First-principles data

Within r2SCAN, η-AuSn4 in Ccce, #68 (Ccce (Ccca) before relaxation) is found to have an electronic density of states near the Fermi level (within about 0.2 eV) of 0.405 states/eV per atom.
Within MACE-MPA-0 (machine-learned potential), Ti3Pd4Si4 in Immm, #71 is found to have a lowest q = 0 optical phonon frequency ν_opt (minus sign if imaginary) of 79.37 1/cm.
Within PBEsol, Fe3Ir2PdNi6 in Pmm2, #25 (ε_biax = +2.4% in the (001) plane) is found to have an electronic density of states near the Fermi level (within about 0.4 eV) of 1.053 states/eV per atom, a spin polarization around the Fermi energy of -28.74 %, a maximum site-projected spin moment of 2.989 μB, a strain energy Es of 11.58 meV/atom and a ⟨σ∥⟩ (tension positive) of 6.251 GPa.
Within r2SCAN, Hf6NO in P3, #143 is found to have a density of 13.26 g/cc, an average nearest-neighbor distance of 2.227 Å, a lattice parameter along the a axis of 5.561 Å and a unit-cell edge length c of 15.45 Å.
Within PET-OMat-S (machine-learned potential), Hf2Al2NbN5 in R-3m, #166 is found to have a lowest q = 0 optical phonon frequency ν_opt (minus sign if imaginary) of 80.24 1/cm.
Cs2Na2NiPdSe4 in Pmm2, #25 was studied in HSE06, where its mean atomic volume equals 29 Å³/atom.
BaAg2ZrTeS2Se in P1 was studied in LDA, where its calculated band-gap energy equals 1.3 eV.
MgSn2Sb2 in R-3m, #166 (in the unit cell of MgSn2As2) was studied in PET-MAD-S 1.6 (machine-learned potential), where its bulk modulus K equals 90 GPa.
AuAgIn2 in P3m1, #156 (under 1 GPa pressure) was studied in TPSS (remark: doubtful: the cell's symmetry or starting geometry may have kept it from a lower structure), where its electronic density of states near the Fermi level (within about 0.2 eV) equals 0.347 states/eV per atom and its Fermi-surface average of vF equals 9.511 10⁵ m/s.
ordered Sn0.25Si0.75Pb2 in P3m1, #156 was studied in PBEsol, where its E_form equals 0.4 eV per atom.
Within HSE06, RaSr2Cd6As6 in P-31m, #162 is found to have a calculated band-gap energy of 0.8 eV.
Hf4Fe3Pt in Pmmm, #47 was studied in PBEsol, where its E_form equals -0.5 eV per atom.